{"formula": "Li4NaRbSb2", "sg": "R-3m", "xc": "r2SCAN", "density [g cm⁻³]": 3.19, "energy of cohesion [eV per atom]": 2.31}